DFT results

At the r2SCAN+rVV10 level, Rh(O$_{2}$)F$_{4}$ in P$\bar{1}$, No. 2 shows a shear modulus of 11.1 GPa, a Young's modulus of 28.4 GPa, a Poisson ratio of 0.28, a density of 3.60 g/cm³, a hydrostatic bulk modulus of 16.5 GPa and a universal anisotropy index of 5.9.
According to r2SCAN, RhCu$_{5}$ in C2/m, No. 12 has a shear modulus of 55.9 GPa, a Young's modulus of 152 GPa, a Poisson ratio of 0.36, a density of 9.77 g/cm³, a hydrostatic bulk modulus of 179 GPa and a universal anisotropy index of 2.1.